[r2SCAN] Ru/AlP (110): interfacial energy = 1.17 J m⁻²
[r2SCAN] La on CdTe(001): interfacial energy = -2.86 J m⁻²
[r2SCAN] NiSi/Si (111): interfacial energy = 1.21 J m⁻²
[r2SCAN] Mo/Ge (111): interfacial energy = 1.20 J m⁻²
[r2SCAN] Pd₂Ge/InGaAs₂ (001): interfacial energy = 0.966 J m⁻²
[r2SCAN] Cr/CdS (0001): interfacial energy = 1.09 J m⁻²
[r2SCAN] Pd/BAs (110): interfacial energy = -0.542 J m⁻²
[r2SCAN] PtSi/Ga₂AsP (110): interfacial energy = 0.805 J m⁻²
[r2SCAN] Er₃Si₅/AlSb (110): interfacial energy = -0.0975 J m⁻²
[r2SCAN] Rh/InAlP₂ (110): interfacial energy = -1.18 J m⁻²
[r2SCAN] TiN/Cd₂SeTe (001): interfacial energy = 1.25 J m⁻²
[r2SCAN] V₃Si/Ge (100): interfacial energy = 0.839 J m⁻²